DFT results

## ZnWO₃F₂ (No. 12)
r2SCANh results
static relative permittivity: 13.4

## Mg₄NiO₅ (No. 164)
r2SCAN+U results
calculated minimum direct band gap: 3.90 eV

## Zn₇Ga₂₄O₄N₂₆ (No. 44), (010)-oriented surface
r2SCAN results
remark: may be polar
specific surface energy: 0.61 J m⁻²

## SiB₄Se₄ (No. 82)
HSEsol results
ε_inf: 8.24
frequency of the lowest Γ-point optical mode: 161 cm-1
wavenumber of the highest vibrational mode at the Brillouin zone center with TO–LO splitting: 756 cm-1

## La₂O₂(O₂) (No. 12)
an optimally tuned hybrid (PBE-based) results
tuned amount of Fock exchange in the short range: 32.7 %
⟨r²⟩ − ⟨r⟩² of the Wannier function used for tuning: 1.79 Å²

## stannite CuZn₂GaSe₄ (No. 121)
r2SCAN+rVV10 results
G: 31 GPa
Young's modulus: 81 GPa

## Bi₃ZnGe₃As₅O₂₄ (No. 143), temperature: 300
HSE06 results
lattice part of the thermal conductivity parallel to c at 300 K (Boltzmann transport theory, HSE06 hybrid DFT): 2.18 W/mK

## Si₂P₂O (No. 164)
HSE06 results
calculated band gap: 2.88 eV

## ZrW₂O₈ (No. 12), (001)-oriented surface
r2SCAN results
E_vac − E_VBM: 9.42 eV

## beta-CuCl
r2SCAN results
electronic contribution to the dielectric constant from r2SCAN: 4.46
experiment: CuCl (F-43m): electronic permittivity 3.7

## Li₄PdGeTe (No. 160)
r2SCAN results
remark: the magnetic order is undecided
largest atomic magnetic moment: 0.12 μ_B
Js: 0.04 T
Fermi-level spin polarization magnitude: 12 %

## AgCu₂PSe₄ (No. 121)
HSE06+D3 results
volume: 20.9 Å3/atom